First-principles data

## Ba2FeSbO6 (space group Fm-3m, #225), temperature: 300 K
r2SCAN+U results
median mean free path of heat carriers: 35 nm
median group velocity vg of the heat carriers: 3.3 km s⁻¹
median phonon scattering time for heat-carrying modes: 9.9 ps